compound & space group & system & method & result \\
\hline
rhombohedral KNbO$_3$ & R3m, rhombohedral & strained +1.5% in shear between [11$\bar{2}$0] and [1$\bar{1}$00] & DSH & calculated bandgap 4.87 eV \\
Ga$_2$Al$_2$AsSb$_3$ & Fmm2, orthorhombic & Amm2 ordered phase & HSE06 & energy relative to the ordered Pmm2 structure -2.948 meV atom⁻¹ \\
Ba$_4$ZnO$_5$ & I4, tetragonal & - & EV93 & calculated bandgap 2.97 eV \\
La$_2$NP & P4/nmm, tetragonal & at 2 GPa & vdW-DF & average volume per atom 24.6 Å^3/atom \\